{"compound": "marcasite-type FeP2", "space_group": "Pnnm", "method": "PBE", "shear modulus [GPa]": 154.9, "Young's modulus [GPa]": 362}